[MACE-MPA-0+D3(BJ) (machine-learned potential)] Hf3Ge3N4O6 (space group Amm2): bulk modulus = 150 GPa